First-principles data

r²SCAN run on diffusion of the pair of substitutional S and a vacancy on Ti sites along the (011) twin boundary in C54 TiSi2, with a the shortest axis and c the longest (remark: not checked against measurements; the defect's lowest form includes an antisite, and might come apart) finished: segregation energy from the same defect in bulk TiSi2 (negative if bound) = -0.94 eV